Simulation summary

Formula	Case	Method	Remark	Standard-state Gibbs free energy change (25 °C) [kJ mol⁻¹]
aqueous conversion of [Cr(C2H8NO)(OH)(H2O)4]³⁺ (octahedral, quartet, ligand bound by 1 alcohol OH, protonated at amine N and coordinated alcohol O) to [Cr(C2H7NO)(H2O)4]³⁺ (octahedral, quartet, ligand bound by 1 alcohol OH and 1 amine N, protonated at coordinated alcohol O)	balanced by liquid water; ligand, in any protonation state: ethanolamine	ωB97M-V/SMD//B3LYP-D4 with no outer waters	not checked against measurements	-0.5
aqueous conversion of [Zn(C3H4N2)3(H2O)3]²⁺ (octahedral, singlet, ligand bound by 3 ring N, protonated at ring N ×3) to [Zn(C3H4N2)3(H2O)]²⁺ (tetrahedral, singlet, ligand bound by 3 ring N, protonated at ring N ×3)	balanced by liquid water; ligand, in any protonation state: imidazole	r2SCAN-D4/SMD//B3LYP-D4 with no outer waters	not checked against measurements	-15.4
aqueous conversion of [VO(C3H2O4)(H2O)3] (distorted octahedral, doublet, ligand bound by 2 carboxyl O) to [VO(C3H2O4)(H2O)2] (square pyramidal, doublet, ligand bound by 2 carboxyl O)	balanced by liquid water; ligand, in any protonation state: malonate	r2SCAN-D4/SMD//B3LYP-D4 with no outer waters	not checked against measurements	3.0
aqueous conversion of [TiO(C2H6O2)(H2O)3]²⁺ (distorted octahedral, singlet, ligand bound by 2 alcohol OH, protonated at coordinated alcohol O ×2) to [Ti(C2H5O2)(OH)(H2O)3]²⁺ (octahedral, singlet, ligand bound by 1 alcohol O and 1 alcohol OH, protonated at coordinated alcohol O)	balanced by liquid water; ligand, in any protonation state: ethylene glycol	ωB97M-V/SMD//B3LYP-D4 with no outer waters	not checked against measurements	3.8
aqueous conversion of [MoO(H2PO4)(OH)2(H2O)2] (distorted octahedral, doublet, ligand bound by 1 phosphoryl O, protonated at phosphoryl O ×2) to [MoO(H2PO4)(OH)2(H2O)] (square pyramidal, doublet, ligand bound by 1 phosphoryl O, protonated at phosphoryl O ×2)	balanced by liquid water; ligand, in any protonation state: phosphate	PBE0-D3(BJ)/SMD//B3LYP-D4 with no outer waters	not checked against measurements	-0.7
aqueous conversion of [Y(C2H3O2)(OH)(H2O)5]⁺ (distorted dodecahedral, singlet, ligand bound by 2 carboxyl O) to [Y(C2H3O2)(OH)(H2O)4]⁺ (pentagonal bipyramidal, singlet, ligand bound by 2 carboxyl O)	balanced by liquid water; ligand, in any protonation state: acetate	r2SCAN-D4/SMD//B3LYP-D4 with no outer waters	not checked against measurements	-3.8
aqueous conversion of [Sn(C2HO4)(H2O)3]⁺ (roughly square pyramidal, singlet, ligand bound by 2 carboxyl O, protonated at carboxyl O) to [Sn(C2HO4)(H2O)4]⁺ (pentagonal pyramidal, singlet, ligand bound by 2 carboxyl O, protonated at carboxyl O)	balanced by liquid water; ligand, in any protonation state: oxalate	LC-ωPBE-D3(BJ)/SMD//B3LYP-D4 with no outer waters	not checked against measurements	10.1
aqueous conversion of [Fe(C2H4NO2)2(H2O)2] (octahedral, quintet, ligand bound by 2 amine N and 2 carboxyl O) to [Fe(C2H4NO2)2(H2O)] (trigonal bipyramidal, quintet, ligand bound by 2 amine N and 2 carboxyl O)	balanced by liquid water; ligand, in any protonation state: glycinate	LC-ωPBE-D3(BJ)/SMD//B3LYP-D4 with no outer waters	not checked against measurements	-2.5
the aqueous conversion of [Sb(H3SiO4)(OH)2] (trigonal pyramidal, singlet, ligand bound by 1 O, protonated at O ×3) to [Sb(H3SiO4)(OH)2(H2O)] (seesaw, singlet, ligand bound by 1 O, protonated at O ×3)	balanced by liquid water; ligand, in any protonation state: silicate	r2SCAN-D4/SMD//B3LYP-D4 with no outer waters	not checked against measurements	8.3
aqueous conversion of [NbO(C2H3O2)(OH)2(H2O)2] (distorted octahedral, singlet, ligand bound by 1 carboxyl O) to [NbO(C2H3O2)(OH)2] (square pyramidal, singlet, ligand bound by 2 carboxyl O)	balanced by liquid water; ligand, in any protonation state: acetate	ωB97M-V/SMD//B3LYP-D4 with no outer waters	not checked against measurements	4.4
aqueous conversion of [Cd(C2H3O2)2(H2O)3] (distorted octahedral, singlet, ligand bound by 3 carboxyl O) to [Cd(C2H3O2)2(H2O)4] (octahedral, singlet, ligand bound by 2 carboxyl O)	balanced by liquid water; ligand, in any protonation state: acetate	LC-ωPBE-D3(BJ)/SMD//B3LYP-D4 with no outer waters	not checked against measurements	12.2
aqueous conversion of [Ba(C6H5O7)(OH)(H2O)6]²⁻ (distorted bicapped square antiprismatic, singlet, ligand bound by 1 alcohol OH and 2 carboxyl O, protonated at coordinated alcohol O) to [Ba(C6H5O7)(OH)(H2O)5]²⁻ (dodecahedral, singlet, ligand bound by 2 carboxyl O, protonated at alcohol O)	balanced by liquid water; ligand, in any protonation state: citrate	LC-ωPBE-D3(BJ)/SMD//B3LYP-D4 with no outer waters	not checked against measurements	5.8
aqueous conversion of [VO(C2HO4)(C2H2O4)(OH)(H2O)2]⁺ (distorted octahedral, singlet, ligand bound by 2 carboxyl O, protonated at carboxyl O ×3) to [VO(C2HO4)(C2H2O4)(OH)(H2O)]⁺ (octahedral, singlet, ligand bound by 3 carboxyl O, protonated at carboxyl O ×3)	balanced by liquid water; ligand, in any protonation state: oxalate	ωB97M-V/SMD//B3LYP-D4 with no outer waters	not checked against measurements	2.1
aqueous conversion of [Hf(C6H4O2)2(OH)2]²⁻ (octahedral, singlet, ligand bound by 4 phenolic O) to [Hf(C6H4O2)(C6H5O2)(OH)3]²⁻ (octahedral, singlet, ligand bound by 3 phenolic O, protonated at phenolic O)	balanced by liquid water; ligand, in any protonation state: catecholate	ωB97M-V/SMD//B3LYP-D4 with 12 explicit outer waters and a learned potential's vibrations	not checked against measurements; unsure by about 10 kJ/mol	15.0
aqueous conversion of [Cd(C2H3O2)(OH)(H2O)3] (distorted trigonal bipyramidal, singlet, ligand bound by 1 carboxyl O) to [Cd(C2H3O2)(OH)(H2O)] (tetrahedral, singlet, ligand bound by 2 carboxyl O)	balanced by liquid water; ligand, in any protonation state: acetate	PBE0-D3(BJ)/SMD//B3LYP-D4 with no outer waters	not checked against measurements	-1.9
aqueous conversion of [Sr(NO3)(OH)(H2O)6] (distorted dodecahedral, singlet, ligand bound by 1 O) to [Sr(NO3)(OH)(H2O)4] (capped octahedral, singlet, ligand bound by 2 O)	balanced by liquid water; ligand, in any protonation state: nitrate	LC-ωPBE-D3(BJ)/SMD//B3LYP-D4 with no outer waters	not checked against measurements	-18.8
aqueous conversion of [Ti(C6H4O2)2(OH)2]²⁻ (distorted octahedral, singlet, ligand bound by 4 phenolic O) to [Ti(C6H4O2)(C6H5O2)(OH)3]²⁻ (octahedral, singlet, ligand bound by 3 phenolic O, protonated at phenolic O)	balanced by liquid water; ligand, in any protonation state: catecholate	r2SCAN-D4/SMD//B3LYP-D4 with no outer waters	not checked against measurements	30.5
aqueous conversion of [V(C3H2O4)(H2O)4]⁺ (octahedral, triplet, ligand bound by 2 carboxyl O) to [V(C3H3O4)(OH)(H2O)3]⁺ (octahedral, triplet, ligand bound by 2 carboxyl O, protonated at carboxyl O)	balanced by liquid water; ligand, in any protonation state: malonate	PBE0-D3(BJ)/SMD//B3LYP-D4 with no outer waters	not checked against measurements	17.0
the aqueous conversion of [Bi(HSO4)(H2O)7]²⁺ (dodecahedral, singlet, ligand bound by 1 sulfuryl O, protonated at sulfuryl O) to [Bi(HSO4)(H2O)6]²⁺ (square antiprismatic, singlet, ligand bound by 2 sulfuryl O, protonated at sulfuryl O)	balanced by liquid water; ligand, in any protonation state: sulfate	r2SCAN-D4/SMD//B3LYP-D4 with no outer waters	not checked against measurements	9.3